Compound & Space group & System & Theory & Remark & Result \\
\hline
Sc adatom on a free-standing 1T-HfSe$_{2}$ monolayer containing a single top-layer Se vacancy & - & - & rev-vdW-DF2 on r2SCAN+rVV10 geometries & the same calculation in r2SCAN+rVV10 missed its lab check; may not be converged & penetration transition-state energy vs. free atom -2.24 eV; transition-state energy for passing through the sheet, relative to an adatom on the pristine sheet 1.91 eV \\
monoclinic indium gallium zinc oxide & P2/m & W$_{In}$-V$_{Ga}$ associate, with an ordered cation distribution, In sublattice site surrounded by 6 O at 2.19 Å on average, net spin moment 2 μB when the charge is +2 and 1 μB when it is +1 & DD-r2SCAN & from an extrapolated curve; such barriers missed their lab check, and real ones can be far lower & classical barrier to electron trapping by the defect in charge state +2, from configuration-coordinate curves 0.35 eV; E$_{b}$,p (classical, CC diagram, q = +1 before capture) 0.04 eV \\
reaction Ir(cod)(Cp)* → Ir(cyclo[CCH2CH2CHCHCH2CH2CH])(Cp)* + H* on Ir(111) precovered with 5.6 CO per nm² & - & 1.61 nm² cell, cod: 1,5-cyclooctadiene & harmonic transition-state theory on optB88-vdW//rev-vdW-DF2 & the same calculation in rev-vdW-DF2 missed its lab check on clean surfaces' barriers; may be too fast, as any rise to the separated fragments isn't counted & log10 of the forward rate coefficient in s⁻¹ at 200 °C 5.7; log10 of the forward rate coefficient in s⁻¹ at 300 °C 7.0; log10 of the forward rate coefficient in s⁻¹ at 400 °C 7.9 \\
clean Cu$_{2}$O(111) surface & - & C atom (bonded to 3 H and O) of intact adsorbed MeOH, adsorbate coverage of 0.81 per nm² & HSE06 ΔSCF on r2SCAN+rVV10 geometries & its lab check passed, but had no case like this; another termination may be more stable; the surface is metastable, as it has a lower form; includes a rearrangement of the slab; less sure, as electrons probably drifted into a level that the hole pulls down & binding energy E$_{b}$ of the carbon 1s level with respect to the vacuum level of the surface without adsorbates (calibrated to one measured line) 292.13 eV \\